{"formula": "Si3N4(0001) (β phase, OH: 6.0 nm⁻², NH: 6.0 nm⁻²)", "case": "C atom (in C12H33N4Zr; bonded to 2 H, N and C; C-N 1.45 Å, C-C 1.52 Å; one of 3 alike) of reacted Zr(NEtMe)4 (turned into C12H33N4Zr (with H from the slab, on O)), coverage 0.67 per nm²", "xc": "r2SCAN ΔSCF on r2SCAN+rVV10 geometries", "remark": "not checked against measurements; the surface is metastable, as it has a lower form; other products may be lower", "core-level C 1s binding-energy shift relative to C bonded to 2 H, N and C in gaseous Zr(NEtMe)4 [eV]": -0.17, "initial-state part of the C 1s shift (relative to C bonded to 2 H, N and C in gaseous Zr(NEtMe)4) [eV]": 0.61, "final-state (screening) part of the C 1s shift (relative to C bonded to 2 H, N and C in gaseous Zr(NEtMe)4) [eV]": -0.78}
{"formula": "chlorinated α-Al2O3(0001), with 5.1 terminal Cl and 5.1 bridging OH per nm²", "case": "reaction O-H* + AlMe2(OiPr) → O-AlMe(OiPr)* + CH4 (first ligand exchange), 1.37 nm² cell", "xc": "RPBE//r2SCAN+rVV10", "remark": "r2SCAN+rVV10 missed its lab check on barriers", "forward reaction barrier from the adsorbed state [eV]": 2.00, "energy of the transition state above the separated reactants [eV]": 2.70, "reverse activation energy from the adsorbed products [eV]": 2.95, "overall reaction barrier, maximum energy rise from any state to a subsequent state, including product desorption [eV]": 2.70}
{"formula": "amorphous indium gallium zinc oxide with an atomic ratio of In:Ga:Zn = 3:1:1", "case": "Zn atom (bonded to 4 O; 3.66 Å from the defect) at an O vacancy (charge 0; the missing O was bonded to 2 In and 2 Zn; nearest metals Zn at 1.6 Å, Zn at 1.8 Å, In at 1.8 Å, In at 2.5 Å and Zn at 3.7 Å)", "xc": "r2SCAN meta-GGA", "remark": "not checked against measurements; a learned potential made the glass; with the core hole its sign may differ", "Zn 1s binding energy shift in the initial-state approximation, relative to the Zn mean in the pristine film [eV]": 0.10, "change in the atom's initial-state Zn 1s binding energy on introducing the defect [eV]": 0.10}
{"formula": "SiO2 on Si(111)", "case": "Si atom (bonded to 3 O at 1.62 to 1.64 Å and 1 Si at 2.45 Å; 1.3 Å from the defect's centre; 6.1 Å into the amorphous SiO2 from the other interface) at an O vacancy (charge 0; 5.6 Å into the amorphous SiO2 from the interface) in a stack", "xc": "r2SCAN ΔSCF on HSE06 geometries", "remark": "atoms' shifts narrowly missed their lab check; one small model of the interface; the frozen core made Si's shifts 12% too large in test molecules", "ΔBE (Si 2p, same atom, with defect minus without) [eV]": -0.78}
{"formula": "elementary step SiH3N(CH3)2* → N(CH3)2* + SiH3* on CoSi(100) (Co/Si termination) precovered with 4.3 PF3 per nm²", "case": "1.17 nm² cell", "xc": "rev-vdW-DF2", "remark": "this method missed its lab check on clean surfaces' barriers; only an estimate, as no saddle converged", "transition-state energy relative to the gas-phase reactant [eV]": 0.81, "ETS(covered) − ETS(clean), both relative to the gas phase [eV]": 1.84}
{"formula": "BMo", "sg": "I4_1/amd, no. 141", "xc": "r2SCAN + SOC", "remark": "not checked against measurements", "square of the intraband plasma energy along the a axis [eV²]": 34.5, "squared Drude plasma frequency (ħω_p)² along c [eV²]": 22.8}
{"formula": "amorphous In-Ga-Zn oxide (In:Ga:Zn = 3:2:1)", "case": "O atom (bonded to 1 In, 1 Ga and 1 Zn; 3.46 Å from the defect) at an O vacancy (charge +2; the missing O was bonded to 1 In, 2 Ga and 1 Zn; nearest metals In at 2.3 Å, Ga at 2.3 Å, Ga at 2.4 Å, Zn at 2.9 Å and Ga at 3.0 Å)", "xc": "HSE06 on r2SCAN geometries", "remark": "such values missed their lab check; a learned potential made the glass; the sign means little, as η is near 1", "¹⁷O quadrupole coupling constant (C_Q) [MHz]": 4.53}
{"formula": "one In adatom on unsupported pentagonal single-layer PdSe2", "xc": "HSE06 hybrid DFT", "remark": "such sites, shapes and spins missed their lab check", "Δz of In above the outermost atomic plane (q = 0) [Å]": 1.49, "net atomic charge of In from Bader analysis, charge state 0 [e]": 0.63, "μ_spin, net, at charge -1 [μ_B]": 0.0, "d_min(In–Se) in charge state -1 [Å]": 2.77, "Δz of In above the outermost atomic plane (q = -1) [Å]": 1.34, "net atomic charge of In from Bader analysis, charge state -1 [e]": 0.55}
{"formula": "α-cristobalite SiO2(101) with 4.9 single silanols per nm²", "case": "reaction O-WF5* + AcOH → O-WF4(OAc)* + HF (co-reactant's ligand exchange; following O-H* + WF6 → O-WF5* + HF; the grafted W is bonded to one O of the surface), 1.63 nm² cell", "xc": "r2SCAN+rVV10", "zero-point energy correction to the activation barrier from the adsorbed state [eV]": -0.05, "zero-point correction to ETS − E(separated reactants) [eV]": -0.01, "ΔZPE of adsorption prior to reaction [eV]": 0.04, "ZPE(separated products) − ZPE(separated reactants) [eV]": -0.10}
{"formula": "monoclinic Ga2O3", "case": "hafnium–nitrogen complex (Hf_Ga–N_O), charge 0, on the O site with 4 Ga at 1.87 to 2.07 Å and the Ga site with 6 O at 1.94 to 2.07 Å, atom: Ga with 5 O at 1.93 to 2.26 Å and 1 N at 1.95 Å, 1.9 Å from the defect", "xc": "HSE06 ΔSCF on r2SCAN geometries", "remark": "such values missed their lab check, which had only other elements", "ΔEB(Ga 2p) relative to the same site in the perfect lattice [eV]": -0.33, "Ga 2p core-level binding energy shift relative to the average over Ga sites in the perfect crystal [eV]": -0.37}
{"formula": "transfer of C6H6 from adsorbed Mo(C6H6) to the Mo(110) surface, leaving a Mo adatom", "xc": "harmonic transition-state theory on r2SCAN+rVV10//rev-vdW-DF2", "remark": "the same calculation in rev-vdW-DF2 missed its lab check on barriers; an adsorbate's ring lies on the surface, and has nearly left its metal", "log₁₀ of the forward rate constant kf (s⁻¹) at 200 °C": 8.1, "log₁₀ of the forward rate constant kf (s⁻¹) at 300 °C": 9.0, "log₁₀ of the forward rate constant kf (s⁻¹) at 400 °C": 9.6}
{"formula": "rutile SnO2", "sg": "P42/mnm", "case": "Tc on Sn's site, in its lowest form at each charge", "xc": "DD-r2SCAN", "remark": "not checked against measurements", "relaxation volume ΔV_rel of the 0 charge state [Å3]": -2.4}